Simulation summary

Within TPSS, N2 Nb1 Zr1 [P4/mmm] is found to have a mean density of states in a window of roughly ±0.4 eV centred on E_F of 0.448 states/eV per atom.

Al1 As1 Ga1 Sb1 [Pm] (superlattice period 1 + 1) was studied in PBE, where its volume equals 27 A^3/atom.

Hf1 N4 Ti1 Zr2 [Cm] (superlattice period 1 + 1) was studied in PBEsol, where its mean density of states in a window of roughly ±0.4 eV centred on E_F equals 0.376 states/eV per atom.

Within PBEsol, AgCuNiSn [Pm] is found to have a volume of 15 A^3/atom.

A free-standing 2D crystal of Tl₂O (thallous oxide) (180°-twisted bilayer with Tl directly above non-interfacial Tl) was studied in HSE06@PBE, where its calculated smallest direct gap equals 1.298 eV.

Within PBE, Co2 Ni3 Pt3 [Pmmm] is found to have a net magnetic moment μ of 0.9 μB/atom.

A free-standing 2D crystal of ZrS₂ (zirconium(IV) sulfide) (2L, parallel, top-layer S over bottom-layer Zr) was studied in PBE+D3(BJ), where its bilayer E_bind per unit area equals 0.340 J/m2.

Li1 S1 Sc1 Se1 [P-6m2] (superlattice period 3 + 3) was studied in PBEsol, where its hole eff. mass (directional harmonic avg.) equals 0.696 mₑ.

Ga2 In1 O6 Sc1 [R3] (superlattice period 1 + 1) was studied in SevenNet-l3i5 (machine-learned potential), where its Hill-averaged shear modulus G_H equals 65.99 GPa, its Young's modulus (Voigt–Reuss–Hill average) equals 174.1 GPa, its maximum zone-centre vibrational frequency of the computational cell equals 607.6 cm^-1, its ν (Hill average) equals 0.319, its isotropic aggregate V_P equals 6.526 km s⁻¹ and its transverse acoustic velocity v_T in polycrystalline form equals 3.364 km s⁻¹.

A free-standing 2D crystal of GaSe (gallium(II) selenide) (bilayer, 180° twist, Se on top of Se) was studied in PBEsol+D3(BJ), where its ionization potential (IP) equals 5.5 eV.

Within HSE06, a free-standing 2D crystal of PtSe₂ (platinum diselenide) (2L, parallel, top-layer Se over bottom-layer Pt) is found to have a calculated VBM–CBM gap of 1.2 eV.

In2GaAlAs2P2 [Pmm2] (2 + 2 superlattice) was studied in LDA, where its average electron effective mass equals 0.07 mₑ.

Within HSEsol, a sheet of SbGaSe2S (two layers, turned 180°, Se over Sb) (remark: doubtful) is found to have an ionization potential (IP) of 5.5 eV.

Within PBE, 2H-AuAlO2 [P63/mmc] is found to have a calculated VBM–CBM gap of 0.6 eV.

TaNbVC2 [R3m] was studied in MS2, where its mean density of states in a window of roughly ±0.4 eV centred on E_F equals 0.398 states/eV per atom.

Sb2FeGaO6 [R3] was studied in LDA (remark: not the ground state; doubtful), where its hole eff. mass (directional harmonic avg.) equals 1.868 mₑ.